We ran PBEsol (partly with r2SCAN force constants) + T-matrix on W_Si in 4H-carborundum (4H, Si(k) site, q = +2) (remark: not checked against measurements; the defect's scattering is probably a little low; a weak resonance can come from the cell's size; from a small supercell, whose images affect the defect strongly) and found that its resonant frequency of phonon–defect scattering is 3.5 THz.